Computed values

Q: What does HSE06 hybrid DFT give for a cadmium substitutional on silicon (CdSi) in beta-carborundum?
A: The shortest Cd–C separation, defect charge +1 is 2.17 angstrom, the cadmium displacement from the lattice site in the +1 charge state is 0.01 angstrom, the shortest Cd–C separation, defect charge 0 is 2.11 angstrom, the cadmium displacement from the lattice site in the 0 charge state is 0.04 angstrom, the shortest Cd–C separation, defect charge -1 is 2.13 angstrom and the cadmium displacement from the lattice site in the -1 charge state is 0.03 angstrom.